Relaxed structures from a DFT study of interstitial H near the interface of ZrO2/SiO2 on Si(001)

They can include metastable forms and reference structures, such as a clean host or a free molecule. Learned potentials proposed many of the starting structures, and made any amorphous part.

A periodic cell (H9O260Si244Zr66, charge -1), relaxed in HSE06:
579
Lattice="10.8885 10.8885 0 -10.8885 10.8885 0 1.0815 -0.3679 38.1182" pbc="T T T"
O -2.565 8.103 0.248
O -8.029 13.607 0.187
O 2.858 13.605 0.189
O -2.564 18.996 0.248
Si -1.423 9.256 0.294
Si -6.853 14.732 0.305
Si 4.037 14.728 0.303
Si -1.42 20.148 0.29
Si 1.601 1.718 0.436
Si 2.006 7.04 0.39
Si 1.599 12.605 0.442
Si 2.01 17.93 0.387
Si -3.684 6.961 0.52
Si -6.779 9.38 0.452
Si 4.106 9.378 0.453
Si -3.682 17.854 0.523
Si -1.707 3.565 0.641
Si -3.379 12.676 0.596
Si 7.511 12.674 0.591
Si -1.706 14.453 0.645
Si 0.248 8.137 1.57
Si -8.056 10.935 1.644
Si 2.831 10.933 1.647
Si 0.25 19.026 1.566
Si 3.029 5.452 1.737
Si -2.405 10.897 1.74
Si 8.485 10.898 1.738
Si -5.213 13.663 1.68
Si 5.677 13.659 1.678
Si 3.03 16.339 1.734
Si -2.576 5.375 1.826
Si -5.251 8.183 1.772
Si 5.637 8.185 1.773
Si -2.575 16.266 1.827
Si 0.106 2.751 1.874
Si 0.106 13.64 1.88
Si -1.1 6.786 3.019
Si -9.357 9.526 3.018
Si 1.53 9.525 3.022
Si -6.614 12.261 2.999
Si 4.275 12.26 3
Si -1.097 17.676 3.017
Si 1.561 4.15 3.086
Si -6.547 6.792 3.146
Si 4.341 6.793 3.148
Si -3.854 9.564 3.07
Si 7.036 9.566 3.07
Si 1.564 15.04 3.087
Si -1.103 1.286 3.212
Si -3.963 4.098 3.179
Si -1.104 12.173 3.216
Si -3.963 14.989 3.18
Si -7.975 8.184 4.404
Si -2.481 8.158 4.392
Si 2.913 8.184 4.408
Si -5.257 10.91 4.405
Si 5.633 10.91 4.406
Si -7.959 13.622 4.397
Si 2.932 13.622 4.398
Si -2.48 19.048 4.391
Si -2.537 2.702 4.457
Si 0.215 5.48 4.46
Si -10.629 10.829 4.513
Si 0.258 10.828 4.517
Si -2.539 13.591 4.457
Si 0.217 16.371 4.46
Si -5.245 5.46 4.555
Si -5.245 16.349 4.556
Si -1.155 4.086 5.793
Si 4.251 4.076 5.822
Si -3.831 6.829 5.823
Si 1.568 6.838 5.8
Si -6.603 9.538 5.779
Si -1.152 9.491 5.816
Si 4.287 9.538 5.781
Si -3.907 12.247 5.799
Si 6.984 12.247 5.801
Si -9.282 12.255 5.805
Si 1.607 12.255 5.806
Si -1.155 14.976 5.791
Si 4.253 14.965 5.824
Si -3.83 17.719 5.821
Si 1.57 17.73 5.799
Si -1.149 20.382 5.814
Si -2.526 10.882 7.132
Si 8.367 10.883 7.133
Si 0.214 13.613 7.149
Si 0.215 2.723 7.15
Si -2.495 5.444 7.184
Si 2.911 5.468 7.155
Si -5.227 8.187 7.155
Si 0.207 8.152 7.185
Si 5.664 8.187 7.156
Si -7.936 10.902 7.178
Si 2.953 10.902 7.179
Si -5.253 13.613 7.158
Si 5.64 13.614 7.161
Si -2.495 16.333 7.182
Si 2.912 16.359 7.154
Si 0.209 19.044 7.184
Si -1.171 1.36 8.496
Si -3.887 4.08 8.519
Si 1.562 4.111 8.508
Si -6.593 6.809 8.511
Si 4.296 6.807 8.509
Si -9.317 9.528 8.518
Si -3.863 9.544 8.52
Si 1.572 9.525 8.516
Si 7.031 9.543 8.518
Si -1.173 12.248 8.492
Si -6.575 12.263 8.543
Si 4.315 12.264 8.544
Si -3.892 14.968 8.513
Si 1.56 15.003 8.505
Si -1.145 6.803 8.557
Si -1.144 17.694 8.553
Si 0.168 10.866 9.842
Si 2.954 2.781 9.857
Si -5.239 5.446 9.882
Si 0.213 5.439 9.905
Si 5.649 5.444 9.881
Si -7.935 8.182 9.879
Si -2.524 8.175 9.896
Si 2.954 8.179 9.878
Si 8.369 8.175 9.898
Si -5.196 10.908 9.89
Si 5.7 10.908 9.886
Si 11.058 10.868 9.85
Si -2.545 13.594 9.87
Si 8.351 13.597 9.877
Si 2.953 13.675 9.852
Si 0.211 16.331 9.903
Si 1.562 1.38 11.096
Si 1.56 12.269 11.082
Si -1.2 4.087 11.22
Si -3.902 6.818 11.242
Si 1.588 6.818 11.237
Si 6.99 6.813 11.238
Si -6.533 9.532 11.224
Si 4.364 9.529 11.215
Si -1.21 14.977 11.207
Si 1.585 17.711 11.236
Si 4.316 4.103 11.29
Si -1.185 9.538 11.279
Si 9.706 9.538 11.285
Si -3.865 12.246 11.306
Si 7.028 12.246 11.306
Si 4.314 14.995 11.289
Si -7.921 10.976 12.426
Si 2.978 10.982 12.403
Si 0.163 13.542 12.435
Si 0.177 2.658 12.458
Si -2.546 5.472 12.596
Si 2.969 5.514 12.627
Si 0.219 8.174 12.59
Si -2.55 16.352 12.597
Si 2.965 16.408 12.625
Si 0.22 19.062 12.599
Si -5.208 8.177 12.663
Si 5.689 8.175 12.657
Si -2.562 10.847 12.714
Si 8.332 10.85 12.719
Si -5.212 13.619 12.681
Si 5.677 13.62 12.674
Si 1.533 4.049 13.735
Si 1.678 9.61 13.73
Si 1.516 14.933 13.702
Si -9.222 9.606 13.765
Si -1.109 12.216 13.934
Si 4.275 12.209 13.944
Si 9.785 12.215 13.947
Si -1.157 6.829 13.957
Si -6.614 12.209 13.954
Si -3.874 15.009 14.049
Si 7.013 15.016 14.036
Si -1.161 17.709 13.953
Si -6.64 6.92 14.082
Si 4.264 6.909 14.073
Si -3.883 9.479 14.177
Si 7.008 9.479 14.175
Si 2.62 2.527 15.103
Si 0.044 5.189 15.09
Si 0.564 11.075 15.143
Si 2.606 13.42 15.067
Si 0.042 16.066 15.079
Si 0.559 0.188 15.182
Si -2.168 2.975 15.203
Si -7.611 8.786 15.244
Si 3.281 8.772 15.205
Si -5.79 10.408 15.25
Si 5.093 10.404 15.241
Si -2.166 13.851 15.217
Si -5.032 5.76 15.342
Si 5.864 5.757 15.358
Si -2.646 7.85 15.508
Si 8.247 7.851 15.503
O 1.56 1.398 15.615
O 1.559 12.284 15.603
O -1.055 4.094 15.672
O -1.049 14.97 15.674
O -3.826 6.765 15.775
O 7.067 6.768 15.787
H 0.816 5.809 16.186
H 0.833 16.686 16.163
O 3.033 3.33 16.449
O 3.011 14.285 16.38
O 0.295 10.219 16.514
O 8.163 13.104 16.531
H -5.51 10.834 16.65
H 5.365 10.825 16.644
O -2.715 13.09 16.552
O 0.317 21.148 16.581
O 2.479 8.634 16.656
O 2.501 19.573 16.714
O 5.166 5.374 16.773
O 5.154 16.268 16.755
O -2.002 8.095 17.005
O -1.975 18.996 16.986
Si 1.273 9.35 17.494
Si 1.291 20.277 17.565
Si 2.573 14.313 17.938
Si 2.575 3.404 18.001
Si 7.875 13.601 18.046
O -4.425 14.381 17.981
O 6.476 14.411 17.974
O -0.842 16.838 18.03
O 1.066 4.028 18.116
O -0.872 5.936 18.059
Si -3.006 13.605 18.062
O 1.068 14.929 18.105
Si -1.102 7.526 18.248
O 0.343 8.246 18.205
Si -5.558 15.515 18.191
Si 5.327 15.526 18.173
Si -1.093 18.424 18.24
O 0.347 19.159 18.241
O -1.657 3.491 18.509
O 2.621 12.803 18.468
O -1.659 14.407 18.501
O 2.624 1.927 18.622
O 1.942 10.281 18.621
O 3.825 15.091 18.636
O 3.827 4.213 18.666
Si -0.393 4.516 18.701
O -8.931 10.294 18.722
Si -0.387 15.421 18.688
O -3.315 12.382 19.042
O 7.528 12.357 18.979
O -4.953 5.574 19.339
O 5.961 5.542 19.363
Si 2.042 11.669 19.438
Si -8.846 11.668 19.584
O -1.81 7.822 19.7
O -1.843 18.663 19.676
O 0.552 12.173 19.871
O 0.544 1.263 19.985
O 6.667 10.089 20.014
O -4.199 10.118 20.064
O -0.182 4.733 20.273
Si 7.532 11.438 20.3
O -0.183 15.631 20.264
Si -3.301 11.454 20.355
O -1.717 11.137 20.602
O 9.116 11.146 20.563
O 2.962 11.498 20.739
Si -4.521 5.226 20.869
O -7.953 11.491 20.91
Si -4.503 16.075 20.893
O -3.071 4.588 21.141
Si -0.419 11.928 21.121
Si -0.511 1.037 21.168
O -3.06 15.409 21.154
Si -1.676 8.04 21.309
Si -1.678 18.893 21.284
Zr -4.919 8.848 21.386
Zr 5.964 8.816 21.355
O -5.612 15.058 21.526
O 5.266 15.08 21.489
O 6.375 6.645 21.598
O -4.537 6.704 21.55
O 7.024 12.149 21.646
O 4.106 8.202 21.701
O -3.796 12.129 21.724
O 3.259 16.691 21.738
O -0.503 19.845 21.67
O 3.215 5.76 21.77
O -0.55 9.023 21.768
Zr -1.182 4.474 21.904
O -6.761 8.271 21.946
Zr -1.169 15.373 21.899
O -0.873 2.422 21.99
O -0.812 13.294 21.963
O -1.552 6.622 22.131
O -3.04 8.602 22.093
O 7.867 8.558 22.08
O 2.803 14.09 22.149
O -1.551 17.478 22.124
O 2.866 3.161 22.247
O 1.557 7.732 22.239
Si 3.867 15.281 22.238
Si 3.888 4.392 22.29
O 0.405 11.236 22.348
O 1.548 18.583 22.265
O 0.162 0.29 22.441
Si 3.041 7.231 22.412
Si 3.024 18.103 22.469
O 5.458 10.202 22.669
O -5.527 10.333 22.669
Zr 2.958 11.964 22.657
Zr -7.722 11.935 22.834
O 0.397 4.809 23.234
Zr 0.745 9.249 23.233
Zr 0.698 20.126 23.225
O 0.391 15.697 23.252
Zr -3.309 6.697 23.397
O -8.292 9.977 23.376
O 2.655 10.014 23.362
Zr -3.311 17.573 23.413
H 6.474 13.768 23.539
Zr -4.298 11.783 23.627
Zr 6.569 11.863 23.557
O 4.602 12.582 23.682
O -5.995 12.858 23.694
O 1.646 1.818 23.837
O 3.856 4.623 23.942
O -4.422 5.132 23.922
O 1.597 12.789 23.863
O 3.855 15.476 23.895
O -2.034 4.869 23.988
Zr -0.436 12.491 24.046
O -2.037 15.794 24.023
O -4.42 15.948 23.95
Zr -0.426 1.516 24.099
O 3.389 7.29 24.078
O -5.006 7.679 24.122
O -2.466 12.935 24.089
O 3.358 18.107 24.133
O 5.898 7.655 24.157
Zr -6.448 9.239 24.249
O 8.487 12.732 24.209
Zr 1.858 3.837 24.257
Zr 4.46 9.321 24.331
Zr 1.868 14.766 24.285
Zr -0.468 6.032 24.822
O 0.582 7.857 24.785
O -0.236 10.673 24.818
Zr -0.47 16.934 24.841
O 0.589 18.726 24.791
O -2.161 7.451 24.881
O 10.719 10.588 24.875
O -2.148 18.359 24.886
O -4.627 10.189 24.983
O 6.214 10.202 25.012
Zr 7.457 14.483 25.015
Zr 5.031 5.981 25.089
Zr -3.373 14.548 25.147
Zr 5.026 16.845 25.086
O -7.145 11.208 25.209
O 0.142 3.079 25.369
O 3.7 11.088 25.405
O 0.086 13.983 25.381
O 1.378 5.498 25.543
O -4.292 12.599 25.636
O 1.369 16.382 25.581
O 6.516 12.563 25.666
Zr 4.501 13.028 25.802
Zr -6.34 13.111 25.841
O 2.727 3.034 26.009
O 2.697 13.928 26.018
O 5.556 14.918 25.998
Zr 2.139 7.32 26.15
O -7.17 8.769 26.146
O -5.289 14.927 26.058
O 3.711 8.707 26.223
Zr 2.146 18.21 26.155
O -4.22 6.319 26.453
O 6.7 6.297 26.46
O 3.74 6.011 26.627
O -2.259 9.769 26.632
O 8.621 9.776 26.623
O 3.747 16.919 26.637
O -1.106 6.004 26.701
O -1.111 16.902 26.718
Zr -2.586 7.58 26.891
Zr 8.301 7.607 26.891
Zr 10.536 10.412 26.929
Zr -0.347 10.452 26.911
Zr -4.047 10.671 26.864
Zr 6.838 10.688 26.852
O 1.494 0.788 27.02
O -2.96 3.7 27.027
O 1.274 9.13 27.047
Zr -7.839 10.475 27.048
O 1.307 20.02 27.033
O 1.482 11.673 27.063
O -2.896 14.657 27.053
O -0.936 1.454 27.171
Zr 3.031 10.427 27.153
O -0.952 12.365 27.181
Zr 0.945 2.729 27.269
Zr 0.946 13.62 27.271
O -6.162 11.799 27.479
O 4.7 11.835 27.54
O -4.382 8.865 27.71
O 6.519 8.856 27.712
Zr -4.388 15.817 28.016
Zr 6.506 15.777 27.951
O -0.895 18.851 28.136
O 1.882 6.867 28.198
O -0.929 7.918 28.168
O 1.897 17.756 28.205
O -0.506 3.923 28.324
O -3.614 12.038 28.312
O 7.265 12.013 28.341
O -0.495 14.828 28.348
O 2.248 3.776 28.462
Zr 8.861 13.387 28.502
O 2.245 14.645 28.479
Zr 3.358 5.481 28.635
Zr -1.995 13.398 28.552
O -5.971 14.564 28.595
O 4.906 14.591 28.592
Zr 3.378 16.351 28.644
O -2.868 6.162 28.654
O -2.857 17.084 28.683
Zr -0.939 5.864 28.885
Zr -0.925 16.78 28.877
O -5.695 6.419 28.988
O 5.201 6.41 28.985
O -8.066 9.68 29.03
O -0.282 10.335 29.015
O 10.64 10.34 29.03
O 2.767 9.635 29.13
Zr 0.853 19.411 29.14
Zr 0.802 8.509 29.154
Zr -5.279 12.772 29.35
Zr 5.587 12.784 29.326
O 0.905 1.885 29.536
Zr -5.109 8.325 29.538
Zr 5.799 8.339 29.545
O 0.869 12.769 29.562
O 7.282 14.343 29.56
O -3.592 14.355 29.569
O -5.473 10.511 29.828
O 5.404 10.478 29.813
O -7.156 12.407 30.046
O 3.723 12.397 30.071
O 0.152 6.936 30.282
O 0.154 17.858 30.273
Zr 2.352 2.971 30.362
O -1.669 12.741 30.447
O 9.244 12.755 30.419
Zr 2.332 13.847 30.375
O 2.887 5.109 30.53
O 2.877 15.991 30.533
O -3.506 8.214 30.56
O 7.397 8.219 30.564
Zr -7.267 10.371 30.687
Zr 3.642 10.361 30.727
Zr 10.879 11.393 30.745
Zr -0.025 11.365 30.76
O -1.345 4.63 30.948
O -1.341 15.519 30.954
O -6.433 8.499 31.088
O 4.483 8.49 31.119
O 0.838 9.357 31.07
O 0.938 20.26 31.052
O -5.043 13.391 31.426
O 5.84 13.379 31.424
Zr 7.908 14.127 31.545
Zr -2.973 14.134 31.573
O 1.953 0.874 31.787
O 1.066 3.692 31.848
O 1.929 11.74 31.797
O 1.065 14.581 31.87
Si -3.189 8.42 32.126
Si 7.718 8.422 32.131
O 3.52 3.401 32.243
Si -0.305 4.49 32.161
O 3.513 14.281 32.247
Si -0.302 15.392 32.17
O -3.806 4.93 32.281
Zr 0.253 7.876 32.339
O -3.804 15.826 32.284
Zr 0.281 18.787 32.323
O 2.421 7.218 32.443
O -1.731 7.863 32.407
O 2.429 18.11 32.439
O -1.705 18.77 32.397
O -3.438 9.965 32.51
O 7.458 9.966 32.511
O -1.023 10.994 32.478
O 9.879 10.981 32.456
Zr 2.516 5.19 32.638
Zr 2.526 16.08 32.639
Si -6.056 13.494 32.696
Si 4.825 13.48 32.69
O 0.344 5.817 32.799
O -3.077 12.613 32.834
O 7.828 12.609 32.812
O 0.35 16.725 32.79
O 3.191 9.84 32.902
O -7.681 9.852 32.892
O -4.373 7.594 32.958
O 6.542 7.594 32.969
Si -2.492 11.147 33.119
Si 8.414 11.146 33.106
O -6.636 12.02 33.079
O 4.238 12.005 33.065
O 4.759 5.958 33.178
Zr -6.807 7.971 33.152
Zr 4.077 7.961 33.163
Si -8.145 11.376 33.169
Si 2.725 11.365 33.178
O 4.749 16.839 33.165
O -1.077 3.59 33.3
Si -4.496 5.943 33.293
Si 6.403 5.95 33.303
O -1.085 14.494 33.307
O -5.458 14.194 34.045
O 5.427 14.176 34.041
O 0.293 8.71 34.145
O 0.307 19.604 34.14
O 1.927 0.792 34.497
O 1.919 11.671 34.509
O 2.43 5.223 34.604
O 2.43 16.112 34.605
O -3.689 5.84 34.71
O -2.637 10.961 34.744
O 8.273 10.967 34.733
O -3.677 16.722 34.717
Si -0.884 3.438 34.945
O 3.414 7.627 35.026
Si -0.883 14.326 34.952
O 3.425 18.516 35.014
O 0.634 2.881 35.317
O 0.636 13.768 35.319
O 3.493 2.527 35.547
O -1.25 4.903 35.514
O -1.627 7.455 35.467
O -2.073 13.388 35.474
O 3.494 13.403 35.548
O 8.813 13.392 35.473
O -1.243 15.789 35.53
O -1.616 18.343 35.462
Si 1.966 1.941 35.645
Si 2.443 6.464 35.636
Si -0.135 8.131 35.575
Si -5.773 13.678 35.569
Si 5.117 13.665 35.566
Si 2.452 17.356 35.631
Si -0.126 19.024 35.569
Si -2.4 6.05 35.682
O -4.677 12.466 35.727
O 6.216 12.454 35.72
Si 1.964 12.826 35.651
Si -2.39 16.94 35.688
Si -3.067 12.135 35.761
Si 7.828 12.132 35.754
O 0.94 6.986 35.946
O 0.952 17.884 35.946
O -0.087 9.21 36.822
O -5.454 14.677 36.825
O 5.438 14.664 36.821
O -0.085 20.102 36.817
O 1.887 1.234 37.105
O 2.871 5.892 37.101
O 1.883 12.123 37.112
O 2.882 16.784 37.096
O -3.028 5.992 37.182
O -3.024 16.888 37.185
O -2.734 11.674 37.266
O 8.16 11.67 37.26
H -0.144 3.63 37.434
H -5.049 9.586 37.361
H 5.835 9.584 37.362
H -0.139 14.514 37.438
O -6.783 7.884 38.099
O 4.103 7.881 38.1
